MgPt2Ni (P4/mmm)
functional: HISS
largest spin moment on one atom: 1.430 μB